crystal  theory  remark  adsorption energy from the free atom (negative if bound) [eV]
Ge/WC(0001) (W-terminated, clean), single adatom  rev-vdW-DF2  not checked against measurements  -4.576
one Mn atom adsorbed on the Al(111) slab with an applied equibiaxial tensile strain of 1.5%  RPBE  the same calculation in r2SCAN+rVV10 missed its lab check on metal adatoms  -1.933
individual In atom on an uncovered NiAl(110) substrate  r²SCAN+rVV10  this method missed its lab check on metal adatoms  -2.849
a single Ag adatom on two layers of pseudomorphic Ag on Ru(0001)  RPBE  the same calculation in r2SCAN+rVV10 missed its lab check on metal adatoms; a lower site may have been missed; the adatom is metastable, as it's lower once it enters or rearranges the surface; the added element's arrangement is assumed  -2.379